Calculations on wurtzite GaSb in P6₃mc with r2SCAN yield a volume per atom of 28.8 Å^3/atom.